At the HSE06 with spin-orbit coupling level, K3Sn3BiAs2 (Cmc21) shows a Rashba spin-orbit coupling parameter at the bottom of the conduction band in HSE06 of 1.84 eV Å, a uniaxial spin fraction at the CB edge (HSE06) of 74 %, an overall weight of one spin axis in the CB-edge spin texture with the HSE06 hybrid functional of 73 %, a valley splitting at the valence band maximum (HSE06) of 0.000 meV and an Eg^dir − Eg (HSE06+SOC) of 0.02 eV.
At the HSE06 with spin-orbit coupling level, monoclinic TlSbP2Se6 (P21) shows a Rashba spin-orbit coupling parameter at the bottom of the conduction band in HSE06 of 1.07 eV Å, a uniaxial spin fraction at the CB edge (HSE06) of 90 %, an overall weight of one spin axis in the CB-edge spin texture with the HSE06 hybrid functional of 84 %, a valley splitting at the valence band maximum (HSE06) of 0.000 meV and an Eg^dir − Eg (HSE06+SOC) of 0.04 eV.
According to HSE06 with spin-orbit coupling, orthorhombic AgHgGaTe3 (C2221) has a Rashba spin-orbit coupling parameter at the bottom of the conduction band in HSE06 of 0.22 eV Å, a VBM Rashba splitting coefficient calculated with HSE06 of 0.17 eV Å, an overall weight of one spin axis in the CB-edge spin texture with the HSE06 hybrid functional of 72 %, an Eg^dir − Eg (HSE06+SOC) of 0.00 eV, an overall uniaxial spin fraction at the valence band maximum in HSE06 of 53 % and a valley splitting at the valence band maximum (HSE06) of 0.000 meV.